Computed values

Q: What does r2SCAN+rVV10 give for the (110) surface of Sr2CaMg3 (P4/mmm) (5.7 Å film)?
A: The surface energy is 0.6 J/m2.

Q: What does HSE06 give for the Sn_Sb defect in ordered AlAs0.6Sb0.4 (Cm, No. 8) (1 in every 6 substituted) (remark: doubtful: a missing or small moment may come from starting with too little spin, or none)?
A: The calculated widest gap near the Fermi level is 0.649 eV, the net spin moment of the cell is 0.000 μB and the largest spin moment on one atom is 0.000 μB.

Task: estimate the LDA+U result for rhombohedral NdOF.
Answer: magnetic moment 1.0 μB/atom

Q: What does HSE06 give for Zn substituting for Al (7-fold site) in LaAl3Ge2 (P63/mmc) (1 in 18)?
A: The density of states within about 0.4 eV of the Fermi level is 0.369 states/eV per atom.